K2Mg2Si2O7 (space group P-31m), (10-10) surface, 13.2 Å film by r²SCAN+rVV10 -> surface energy σ 1.0 J m⁻²
Sc2Ga3AlN6 (space group Cmmm, No. 65), (010)-oriented surface, 6.4 Å slab by r²SCAN+rVV10 (remark: doubtful: it includes the strain energy of another functional's geometry) -> surface energy σ 1.2 J m⁻²
CuAl8 (space group I4/mmm, No. 139), (100)-oriented surface, 8.4 Å slab by rev-vdW-DF2 (remark: doubtful: it includes the strain energy of another functional's geometry) -> surface energy σ 1.1 J m⁻²
CdZnSSe (space group Pm, No. 6), (010)-oriented surface, 18.1 Å slab by PBEsol -> surface energy σ 0.3 J m⁻²
Pd2Si (space group Fm-3m), (111) surface, 13.1 Å film by r²SCAN+SOC -> surface energy σ 1.0 J m⁻²
Ru2IrO6 (space group P-3m1, No. 164), (10-10)-oriented surface, 11.9 Å slab by LDA (remark: doubtful: it includes the strain energy of another functional's geometry) -> surface energy σ 2.1 J m⁻²
Co3Ag2Al (space group C2/m, No. 12), (100)-oriented surface, 16.2 Å slab by EAM (force field) -> surface energy σ 1.5 J m⁻²
V3Ga2 (space group P4/mbm, No. 127), (100)-oriented surface, 9.8 Å slab by PET-OMat-S (machine-learned potential) -> surface energy σ 2.3 J m⁻²
Pd2In (space group C2/m, No. 12), (110)-oriented surface, 11.1 Å slab by r²SCAN -> surface energy σ 1.5 J m⁻²
ZnGaAsS (space group R3m, No. 160), (11-20)-oriented surface, 13.7 Å slab by r²SCAN+D3(BJ) -> surface energy σ 0.8 J m⁻²
CsSnF3 (cesium tin fluoride) (space group Pnma, No. 62), (010)-oriented surface, 6.8 Å slab by LDA (remark: doubtful: it includes the strain energy of another functional's geometry) -> surface energy σ 0.3 J m⁻²
KInGe2O6 (space group C2/c, No. 15), (001)-oriented surface, 5.4 Å slab by MACE-MPA-0 (machine-learned potential) -> surface energy σ 0.8 J m⁻²
CeIr2Ge2 (space group P4/nmm), (100) surface, 8.4 Å film by SevenNet-l3i5 (machine-learned potential) -> surface energy σ 1.1 J m⁻²
BaLa2Pt (space group R-3m), (11-20) surface, 6.3 Å film by r²SCAN+SOC -> surface energy σ 0.7 J m⁻²
In5N2As2Sb (space group Cm, No. 8), (010)-oriented surface, 6.0 Å slab by PBEsol -> surface energy σ 0.6 J m⁻²
CaTiF6 (calcium hexafluorotitanate) (space group C2/m, No. 12), (100)-oriented surface, 12.3 Å slab by LDA (remark: doubtful: it includes the strain energy of another functional's geometry) -> surface energy σ 0.4 J m⁻²
MgCN2 (magnesium cyanamide) (space group P63/mmc, No. 194), (11-20)-oriented surface, 6.5 Å slab by WC (remark: doubtful: it includes the strain energy of another functional's geometry) -> surface energy σ 0.9 J m⁻²
CaRhZn (space group Pnma, No. 62), (010)-oriented surface, 4.4 Å slab by SevenNet-0 (machine-learned potential) -> surface energy σ 0.8 J m⁻²
YAlSi (space group P-62m), (10-10) surface, 18.1 Å film by r²SCAN+SOC -> surface energy σ 1.2 J m⁻²
La5As4S (space group I4/mmm, No. 139), (110)-oriented surface, 12.1 Å slab by r²SCAN+D4 -> surface energy σ 0.7 J m⁻²
TlGaO2 (space group Ima2), (010) surface, 4.0 Å film by PBEsol -> surface energy σ 0.8 J m⁻²
KAuCl4 (potassium tetrachloroaurate(III)) (space group P21/c, No. 14), (001)-oriented surface, 12.0 Å slab by r²SCAN+SOC (remark: doubtful: it includes the strain energy of another functional's geometry) -> surface energy σ 0.1 J m⁻²
SrTiF6 (strontium hexafluorotitanate) (space group R-3m, No. 166), (11-20)-oriented surface, 10.7 Å slab by r²SCAN -> surface energy σ 0.2 J m⁻²
PbSnTe2 (space group R3m), (11-20) surface, 6.6 Å film by vdW-DF2 (remark: doubtful: it includes the strain energy of another functional's geometry) -> surface energy σ 0.3 J m⁻²